Computed values

According to PBEsol, interstitial F at the metastable form of the coincidence interface of RuAl(110) with O-terminated α-quartz SiO2(0001) (interfacial solute density of one atom per 1.26 nm², 10:6 surface cells in coincidence at 0°, SiO<sub>2</sub> side strained by 1.1% and -1%) (remark: not checked against measurements; an idealized interface, with no sites tried inside the SiO2; the partner has distorted; the clean interface may be only metastable; the interface was relaxed in a higher electronic state) has a segregation energy at the most stable site, relative to an interstitial site in bulk RuAl (negative = favourable) of -5.21 eV.
According to r²SCAN, N_i at the Σ5 (210)[001] STGB of CsCl-type RuAl (Γ = 1/1.19 atoms/nm²) (remark: not checked against measurements) has a segregation energy at the most stable site, relative to an interstitial site in bulk RuAl (negative = favourable) of -0.13 eV.
At the RPBE level, interstitial C at the coincidence interface of RuAl(110) with Ti-terminated TiN(111) (one solute atom per 1.64 nm², matched at 13:21 surface cells, rotated by 11.3°, TiN strained by 1.7% and -1.2%) (remark: not checked against measurements; an idealized interface, with no sites tried inside the TiN) shows a segregation energy at the most stable site, relative to an interstitial site in bulk RuAl (negative = favourable) of -1.63 eV.
According to RPBE, fluorine interstitial at the coincident-site interface joining RuAl(110) to the Ta-terminated WC-type TaN(0001) face (interfacial solute density of one atom per 1.51 nm², 6:10 surface cells in coincidence at 24.7°, TaN side strained by 1.6% and -0.5%) (remark: not checked against measurements; an idealized interface, with no sites tried inside the TaN) has a segregation energy at the most stable site, relative to an interstitial site in bulk RuAl (negative = favourable) of -1.96 eV.